DFT results

formula  symmetry  case  theory  remark  result
SrNi$_{3}$Al$_{2}$  P6/mmm, #191  indium replacing aluminum, 1 of 12 replaced  r2SCAN  -  substitution energy 0.80 eV
HfZr$_{2}$AlC  Cmc2$_{1}$, #36  -  HSE06  doubtful: it includes the strain energy of another functional's geometry  energy of mixing from Zr3AlC and Hf3AlC in the Cmcm structure -0.630 meV/atom
Ti$_{5}$Hf$_{2}$C$_{2}$N$_{5}$  P$\bar{1}$, #2  neutral nitrogen vacancy (next to 3 Hf and 3 Ti), cell size N$_{atoms}$ = 28  PBEsol  -  density of states within about 0.4 eV of the Fermi level 0.338 states/eV per atom
La$_{2}$WMoC$_{3}$ (010) surface  Cm, #8  6.8 Å thin film  HISS  -  density of states within about 0.2 eV of the Fermi level 0.450 states/eV per atom
Zr$_{2}$Ni$_{2}$In (110) surface  Cmmm, #65  3.8 Å thin film  SevenNet-l3i5 (machine-learned potential)  -  surface energy 1.48 J/m2
Pb$_{3}$Sn$_{3}$Se$_{2}$Te$_{4}$  Cm, #8  neutral lead vacancy (site 1 of 3), 36-atom supercell, elemental reference states  WC  doubtful: it includes the strain energy of another functional's geometry  defect formation energy 1.48 eV
Ba2YbTaO6  I4/mmm  neutral Ba vacancy, 30-atom cell  r2SCAN  doubtful  largest spin moment on one atom 1.043 μB
SrCu2As2  P4/nmm  (100) surface, 10.6 Å film  SevenNet-l3i5 (machine-learned potential)  -  surface energy 0.56 J/m2